DFT results

| Compound | Symmetry | Theory | S-wave velocity of the polycrystalline material [km/s] | Debye temperature from elastic constants [K] |
|---|---|---|---|---|
| AlAg3 | Pm-3m | PBE | 1.782 | 232.1 |
| In4Si3GeO14 | R-3m | PBE | 3.709 | 571.3 |